When Cu4CaO3 (#7) is calculated with r²SCAN, the theoretical Eg is 0.00 eV.
When PtBiS3 (#2) is calculated with r2SCAN+rVV10, the theoretical Eg is 0.00 eV.